First-principles data

AlF3 adsorbed on the Rh(111) surface | rev-vdW-DF2 | minimum adsorbate–surface Al–Rh distance 2.55 Å | minimum adsorbate–surface F–Rh distance 2.31 Å | maximum Al-F bond length within the adsorbate 1.73 Å
AlCl2F adsorbed on the Al/Rh-terminated RhAl(110) surface | rev-vdW-DF2 (remark: some starts fell apart, so it may be short-lived) | minimum adsorbate–surface Al–Rh distance 2.45 Å | minimum Al(ads)-Al(surf) bond distance 2.83 Å | minimum adsorbate–surface Cl–Rh distance 2.58 Å | minimum adsorbate–surface F–Al distance 1.90 Å | maximum Al-Cl bond length within the adsorbate 2.27 Å | adsorbate Al–F bond length 1.82 Å